Computed values

- ZnCdNi4O8 (F-43m): MACE-MPA-0 (machine-learned potential) frequency of the lowest Γ-point optical mode (negative values denote imaginary frequencies) -135.1 cm⁻¹
- cubic Ba₂TiSnO₆ (No. 225), ε_biax = -1.2% in the (001) plane: PET-OMat-S (machine-learned potential) frequency of the lowest Γ-point optical mode (negative values denote imaginary frequencies) 118.8 cm⁻¹
- hexagonal Ga₂NP (No. 187): rVV10 frequency of the lowest Γ-point optical mode (negative values denote imaginary frequencies) -211.7 cm⁻¹
- tetragonal Na₃BrI₂ (No. 123): PBEsol frequency of the lowest Γ-point optical mode (negative values denote imaginary frequencies) -39.87 cm⁻¹, orientationally averaged electronic relative permittivity εr,∞ 3.676
- WSSe, nanosheet, in-plane strain: +1.5%, biaxial: GFN1-xTB (tight binding) frequency of the lowest Γ-point optical mode (negative values denote imaginary frequencies) 209.2 cm⁻¹
- FeAl (Pm-3m), +2.4% biaxial strain in the (001) plane: CHGNet 0.3.0 (machine-learned potential) frequency of the lowest Γ-point optical mode (negative values denote imaginary frequencies) 230.9 cm⁻¹
- cubic WO₃ (tungstia) (No. 221), ε_biax = +3% in the (001) plane: LAK frequency of the lowest Γ-point optical mode (negative values denote imaginary frequencies) -418.3 cm⁻¹
- cubic ordered Ag₂Se₀.₂₅S₀.₇₅ (No. 221): PBE frequency of the lowest Γ-point optical mode (negative values denote imaginary frequencies) -31.53 cm⁻¹
- W2GeSi3 (Cmmm): PET-OMAD-S (machine-learned potential) frequency of the lowest Γ-point optical mode (negative values denote imaginary frequencies) 108.9 cm⁻¹
- InAlPAs (P3m1): GFN1-xTB (tight binding) frequency of the lowest Γ-point optical mode (negative values denote imaginary frequencies) 17.56 cm⁻¹
- gray antimony (Sb): PBEsol frequency of the lowest Γ-point optical mode (negative values denote imaginary frequencies) 88.62 cm⁻¹
- monoclinic Cu₂ScAlO₄ (No. 12): PBE frequency of the lowest Γ-point optical mode (negative values denote imaginary frequencies) 92.32 cm⁻¹
- cubic Cs₂SiF₆ (cesium silicofluoride) (No. 225), pressure: 10 GPa: PBE frequency of the lowest Γ-point optical mode (negative values denote imaginary frequencies) 99.15 cm⁻¹
- SnSi4Ge5 (R3m): GFN1-xTB (tight binding) frequency of the lowest Γ-point optical mode (negative values denote imaginary frequencies) 32.42 cm⁻¹
- orthorhombic ordered W₀.₅Mo₀.₅N (No. 25): r2SCAN frequency of the lowest Γ-point optical mode (negative values denote imaginary frequencies) 102.7 cm⁻¹
- Bi2Te2S, sheet, +3.6% uniaxial strain along a shortest lattice vector: RPBE+D3 frequency of the lowest Γ-point optical mode (negative values denote imaginary frequencies) 30.45 cm⁻¹